## hydrolysis of the Si–C bond in SiF3-CH2Si(OH)3 (a cluster model of SiC or SiCO) by water in aqueous solution, 3 additional explicit water molecules, pure water, associative mechanism
r2SCAN-D4/SMD//B3LYP-D4 results
remark: this method missed its lab check; no saddle was found, so a constrained structure stands in for it
Gibbs energy of the first transition state relative to the separated reactants (Si-O forms, 25 °C): 17.7 kJ/mol

## wurtzite AlN co-doped with Mg (16.7% of cation sites) and Zr (16.7% of cation sites), (0001) film, -3% biaxial strain, one Al32Mg8Zr8N48 SQS, lowest-barrier unconstrained switching path found, 48 f.u.
HSE06 on r2SCAN+rVV10 geometries results
remark: not checked against measurements
switching barrier: 65.6 meV per formula unit

## aqueous In–P oxidation reaction between H2O2 and the In(OH)2(H2O)–PH2 molecular cluster model of InP, 2 more waters included explicitly, 1 mol dm⁻³ etchant, oxidation proceeds stepwise
LC-ωPBE-D3(BJ)/SMD//B3LYP-D4 results
remark: this method missed its lab check; includes the metal's uptake of water; the metal may hold too few waters
Gibbs energy of the fourth transition state relative to the separated reactants (In-O forms, 25 °C): -322.6 kJ/mol
Gibbs energy of the fourth intermediate relative to the separated reactants (with the bond whole and a new group other than water on the metal after the oxidant has split, 25 °C): -330.5 kJ/mol
Gibbs energy of the fifth transition state relative to the separated reactants (2 H transfers, 25 °C): -306.9 kJ/mol
Gibbs energy of the fifth intermediate relative to the separated reactants (with the bond whole and a new group other than water on the metal after the oxidant has split, 25 °C): -334.4 kJ/mol
Gibbs energy of the sixth transition state relative to the separated reactants (In-P breaks and H transfer, 25 °C): -284.8 kJ/mol
Gibbs energy of the product complex relative to the separated reactants (25 °C): -412.5 kJ/mol

## amorphous In-Ga-Zn oxide (In:Ga:Zn = 4:1:1), 11 O atoms (those within 4 Å of the defect) at an O vacancy (charge 0; the missing O was bonded to 3 In; nearest metals In at 1.7 Å, In at 2.1 Å, In at 2.5 Å, In at 3.1 Å and In at 3.1 Å)
r2SCAN results
remark: not checked against measurements; a learned potential made the glass; it may ionize in a larger cell
mean initial-state O 1s binding-energy shift (relative to the same atoms without the defect): 0.12 eV

## GaInZnO4 [R3m], Cr_Zn defect, ordered approximant, q = +2 defect with 2 unpaired e⁻, 1E20 defects/cc, free-carrier scattering not included
HSE06 (partly with r2SCAN force constants) + T-matrix and Boltzmann transport results
remark: the same calculation in r2SCAN missed its lab check on dopants that give free carriers; leaves out scattering by the defect's spin or reorientation; the real, disordered material conducts heat much less well
mean phonon-defect scattering rate from the mass change alone (1.5 THz): 0.021 ns⁻¹

## NH3-assisted hydrolysis of the Si–C bond in Si(OSiH3)2(OH)-CH3 (a low-k organosilicate cluster model) in aqueous solution, explicit solvation by 3 further H2O, 1 mol dm⁻³ etchant, by an associative mechanism
ωB97M-V/SMD//B3LYP-D4 results
remark: this method missed its lab check; the change with temperature is unreliable
Gibbs energy barrier at 80 °C (largest rise from the reactants or any minimum reached first): 176.2 kJ/mol
log10 of the Eyring rate per bond in s⁻¹ (80 °C, 1 mol/L of etchant): -13.2

## amorphous In-Ga-Zn oxide (In:Ga:Zn = 2:3:1), In atom (bonded to 6 O; 3.72 Å from the defect) at an O vacancy (charge 0; the missing O was bonded to 2 In and 2 Ga; nearest metals Ga at 1.7 Å, In at 1.9 Å, Ga at 2.6 Å, In at 2.7 Å and Ga at 3.6 Å)
r2SCAN results
remark: such values missed their lab check, which had only other elements; a learned potential made the glass
quadrupole coupling C_Q of ¹¹⁵In: -299 MHz
field-gradient asymmetry η: 0.64

## low quartz (SiO2), Mg_Si-Cu_i associate, charge +2, spin 3/2, about C1 symmetry, nucleus: Mg with 4 O at 1.91 to 1.95 Å, part of the defect, 1.95 Å from the atom with the most spin
DD-PBE0 on HSE06 geometries results
remark: the sign means little, as η is near 1
quadrupole coupling eQVzz/h of ²⁵Mg: -7.44 MHz

## GaAs (F-43m) with Ti on 3.12% of the Ga sites (6.9×10²⁰ cm⁻³), periodic array of neutral dopants, at the undoped r2SCAN lattice, site symmetry -42m, no spin-orbit coupling
TASK on r2SCAN geometries results
remark: not checked against measurements; another form is close in energy, and other methods may prefer it
band velocity relative to the undoped band's (corrected for the array's band folding, conduction band, at the level that one electron per dopant would reach): 0.89
spectral weight kept by the unfolded band (conduction band, at the level that one electron per dopant would reach): 75 %
share of the band on Ti (conduction band, at the level that one electron per dopant would reach): 9.8 %
share of the band on the replaced atom before doping (conduction band, at the level that one electron per dopant would reach): 1.9 %

## amorphous In-Ga-Zn-O (In:Ga:Zn = 3:2:1), Ga atom (bonded to 4 O; 3.56 Å from the defect) at an O vacancy (charge +2; the missing O was bonded to 1 In, 1 Ga and 1 Zn; nearest metals Ga at 2.2 Å, In at 2.5 Å, Zn at 2.6 Å, In at 3.1 Å and Ga at 3.5 Å)
LAK on r2SCAN geometries results
remark: such values missed their lab check; a learned potential made the glass; the sign means little, as η is near 1
quadrupole coupling C_Q of ⁷¹Ga: 20.6 MHz

## bare θ-TaN(0001), ending in Ta, surface Ta atom (bonded to 3 N, and to 2 O of the adsorbate; level with the adsorbate-free surface's top heavy atom; one of 3 alike) beside reacted RuO4 (split into Ru (on Ta) and 4 × O (on Ta)), coverage = 1.12/nm2
RPBE ΔSCF on r2SCAN+rVV10 geometries results
remark: its lab check passed, but had no case like this; the surface is metastable, as it has a lower form; other products may be lower
core-level Ta 4f7/2 binding-energy shift (relative to the substrate's own line): -0.18 eV

## the product complex of the gas-phase ligand exchange IrCl3 + AlH(CH3)2 → IrHCl2 + Al(CH3)2Cl, triplet
ωB97M-V//ωB97X-D3(BJ) results
remark: not checked against measurements; strong spin-orbit coupling is left out
enthalpy at 298 K relative to the separated reactants: -323.6 kJ/mol

## O-vacancy–F complex near the interface of HfO2 on SiO2 on Si(001) (model 2), 0.0 Å inside the Si from interface 1, where its top (001) surface meets SiO2
r2SCAN results
remark: one site in one model; a metastable level in HSE06; the same calculation in HSE06 missed its lab check
transition level above valence band of Si (+1/0): 0.71 eV
transition level above valence band of Si (0/-1): 0.41 eV

## pre-reactive complex for gas-phase ligand exchange between InF3 and SiH(CH3)3 to form InHF2 and SiF(CH3)3, singlet state
PW6B95-D3(BJ)//ωB97X-D3(BJ) results
remark: not checked against measurements
enthalpy at 298 K relative to the separated reactants: -68.8 kJ/mol

## Al(CH3)F2* → AlF2* + CH3* on Pt(111)
rev-vdW-DF2 results
Al-C distance in the transition state (breaking bond): 2.84 Å
magnitude of the transition state's imaginary frequency (rigid slab): 53 cm-1
net Bader charge on the adsorbate in the transition state: 0.64 e
zero-point correction to the forward barrier: -0.01 eV

## amorphous In-Ga-O with In:Ga = 1:1, O atom (bonded to 3 In and 1 Ga; 3.74 Å from the defect) at an O vacancy (charge +2; the missing O was bonded to 3 In; nearest metals In at 2.7 Å, In at 2.7 Å, Ga at 2.8 Å, In at 2.9 Å and In at 3.2 Å)
LAK on r2SCAN geometries results
remark: such values missed their lab check; a learned potential made the glass
quadrupole coupling C_Q of ¹⁷O: 2.08 MHz

## amorphous In-Ga-Zn-O (In:Ga:Zn = 1:3:6), O atom (bonded to 1 In, 1 Ga and 2 Zn; to 1 In, 1 Ga and 1 Zn without the defect; 2.59 Å from the defect) at an O vacancy with one H 4.0 Å away (charge -1; as H on metal; the missing O was bonded to 2 Ga and 2 Zn; the metals nearest to the vacant site are Ga at 1.3 Å, Zn at 1.8 Å, Zn at 2.0 Å, Zn at 3.1 Å and Ga at 3.6 Å)
r2SCAN results
remark: such values missed their lab check; a learned potential made the glass; metals trap two of the electrons, and in HSE06 such forms are almost never as stable as charge +1; includes a lasting rearrangement of the glass
quadrupole coupling C_Q of ¹⁷O: -2.62 MHz
field-gradient asymmetry η: 0.63

## pre-reaction complex of the gas-phase insertion MoI4 + SiCl2 → Mo(SiCl2I)I3, spin triplet
ωB97M-V//ωB97X-D3(BJ) results
remark: not checked against measurements
enthalpy at 298 K relative to the separated reactants: -24.3 kJ/mol

## gaseous HfCl(OH)3, name: chlorotrihydroxohafnium
G0W0@ωB97X-D3(BJ)//ωB97X-D3(BJ) results
remark: not checked against measurements
binding energy of occupied level 7 (counted from the highest, with levels of like energy grouped): 17.1 eV
binding energy of occupied level 8 (counted from the highest, with levels of like energy grouped): 17.6 eV
binding energy of occupied level 9 (counted from the highest, with levels of like energy grouped): 23.8 eV
binding energy of occupied level 10 (counted from the highest, with levels of like energy grouped): 30.5 eV

## C [Fd-3m], O_C defect, overall spin moment 1 μB when the defect charge is -1, 0 μB when it is -2
r2SCAN results
remark: one charge would lose its carrier to a band; this method missed its lab check
transition level above valence band (-1/-2): 4.62 eV
transition level below conduction band (-1/-2): -0.26 eV

## wurtzite Zn0.67Mg0.33O with Si on 4.17% of the cation sites and compensating vacancies on 4.17% of the cation sites, stress-free, one quasi-random Zn28Mg16Si2O48 cell
PBEsol results
remark: not checked against measurements
lattice constant a: 3.241 Å
lattice constant c: 5.149 Å

## amorphous In-Ga-Zn-O (In:Ga:Zn = 3:1:1), O atom (bonded to 3 In; 2.80 Å from the defect) at an O vacancy with one H 2.7 Å away (charge -1; as H on metal; the missing O was bonded to 4 In; the metals nearest to the vacant site are In at 1.9 Å, In at 2.3 Å, In at 2.6 Å, In at 2.7 Å and In at 2.8 Å)
LAK on r2SCAN geometries results
remark: such values missed their lab check; a learned potential made the glass; it may ionize in a larger cell; metals trap two of the electrons, and in HSE06 such forms are almost never as stable as charge +1
quadrupole coupling C_Q of ¹⁷O: 5.06 MHz

## Ru [P63/mmc], Cu-Cl complex (substitutional Cu and off-center substitutional Cl on two Ru sites), supercell of 96 sites, pair distance 3.50 Å, ideal sites 3.79 Å apart, 2 shared host neighbours, Cl with 3 neighbouring Ru
r2SCAN results
change in the relaxation volume on pairing: 0.0 Å³
largest displacement of a host atom: 0.08 Å
Bader charge of Cu: 0.05 e
shortest Cu-Ru distance: 2.64 Å
displacement of Cu off the lattice site: 0.01 Å
Bader charge of Cl: -0.47 e

## additional Sn atom dissolved in a-SiC:H (42% H), EF at midgap
HSE06 on r2SCAN geometries results
remark: not checked against measurements; the glass is a bond-switching model; no lower charge was tried
most stable charge state: 0.00 e

## C-substituted InN (P63mc, In-site dopant fraction 6.25%, dopant concentration 2.0×10²¹ cm⁻³), q = 0 dopants in a periodic supercell, undoped-host r2SCAN lattice parameters, site symmetry Cs, scalar-relativistic
r2SCAN results
remark: not checked against measurements; the host is distorted throughout the cell
shift of the valence band edge on doping (aligned at the host's cores): -0.003 eV
spectral weight kept by the valence band edge: 52 %
share of the valence band edge on C: 0.2 %

## amorphous In-Zn-O with In:Zn = 2:1, O atom (bonded to 4 Zn; 2.56 Å from the defect) at an O vacancy holding two H (charge +2; as one H on metal and a hydroxyl; the missing O was bonded to 2 In and 2 Zn; nearest metals Zn at 2.2 Å, In at 2.2 Å, Zn at 2.3 Å, In at 2.6 Å and In at 2.9 Å)
r2SCAN results
remark: such values missed their lab check; a learned potential made the glass; includes a lasting rearrangement of the glass
quadrupole coupling C_Q of ¹⁷O: -0.64 MHz
field-gradient asymmetry η: 0.60

## Cu [Fm-3m], cleavage along a (111) plane doped with Al at Cu sites, Al areal density 6.03 nm⁻², i.e. 1 per 3 in-plane primitive cells, uncharged cell, interlayer spacing 2.06 Å at the cut
r2SCAN+rVV10 on r2SCAN geometries results
remark: not checked against measurements
change in the rigid work of separation per Al atom (from the pure crystal's): -0.29 eV
peak traction (in rigid separation, estimated at r2SCAN's peak opening): 23.0 GPa
relative change in the peak traction (from the pure crystal's, estimated at r2SCAN's peak opening): -4.5 %

## Si4O5N2 film on the Si(001) substrate, O atom (bonded to 2 Si at 1.60 to 1.61 Å with an angle of 164°; 3.5 Å from the defect's centre; 0.6 Å into the amorphous Si4O5N2 from the interface) at a Si dangling bond (backed by three Si, a model of the Pb1 centre) with added SH (charge 0; 0.4 Å into the Si from the interface) in a stack
PBEsol ΔSCF on HSE06 geometries results
remark: atoms' shifts narrowly missed their lab check; one small model of the interface
core-level O 1s binding-energy shift (relative to the same atom without the defect): 0.10 eV
initial-state part of the O 1s shift (relative to the same atom without the defect): 0.13 eV
final-state (screening) part of the O 1s shift (relative to the same atom without the defect): -0.03 eV

## cubic BAs, C_As-H_i associate, charge -1, C3v symmetry, local vibrational mode: the 3rd highest of 7 found about its light atoms, 2-fold degenerate
PBEsol at r2SCAN's lattice results
remark: further local modes may be missing
harmonic wavenumber (64-site cell, one k-point): 880 cm-1

## gas-phase dissociative ionization e⁻ + SbH(iPr)2 → Sb(iPr)2⁺ + H + 2 e⁻
ωB97M-V//ωB97X-D3(BJ) results
remark: not checked against measurements
thermochemical threshold energy at 0 K: 9.89 eV

## rhombohedral LaAlO3 [R-3c], interstitial Ag, in the growth that favours it most, with chemical potentials relative to the elements of 0 eV for Ag
r2SCAN with HSE06 band edges results
remark: a lower state may be missing; the guest may have taken a host atom's site; not converged with the cell's size; not checked against measurements
formation energy with Fermi level at valence band top (charge -1): 15.28 eV

## Ru35Ti65 (amorphous), formed by rapid cooling of the melt
PBEsol results
remark: one sample is partly crystalline; a learned potential made the glass
density of states at the Fermi level: 1.1 states/(eV atom)